According to DFT-PBE, an arsenic dopant on a sulfur site (As_S) in rock-salt magnesium monosulfide (3.7% As) has a net μ_spin per cell of 1 μB and a largest local magnetic moment (spin contribution) of 0.307 μB.
According to HSE06+D3(BJ), Ta substituting for Ti in Ba2TiRuO6 (Fm-3m) (1 in 4) has a net μ_spin per cell of 7 μB and a largest local magnetic moment (spin contribution) of 1.159 μB.